| formula | case | method | remark | infrared intensity I⊥ (per cell, field perpendicular to the surface plane) [km/mol] |
|---|---|---|---|---|
| (101)-oriented alpha-cristobalite SiO2 with 4.9 Q3 Si-OH surface sites per nm² | band of the rock of CH3 bonded to N (mixed with the antisymmetric deformation of CH3 bonded to N; the 2nd highest in wavenumber of 4 such; one mode per cell) at the reacting site after the step O-H* + SiMe2(NMe2)2 → O-SiMe(NMe2)2* + CH4, slab model with a cell area of 1.6 nm² | r2SCAN+rVV10 | not checked against measurements; the product may have lower forms | 0.9 |